First-principles data

## reaction MoCp2Cl2* → MoCp2Cl* + Cl* on Mo(110) precovered with 9.1 NH per nm², cell cross-section 1.75 nm^2
rev-vdW-DF2 results
remark: this method missed its lab check on clean surfaces' barriers; the layer has a lower arrangement that the search missed; the layer rearranges into a higher form than its reference, and a lower one may exist; any barrier to entering the layer is left out
transition-state energy referenced to the vapor-phase reactant: -1.48 eV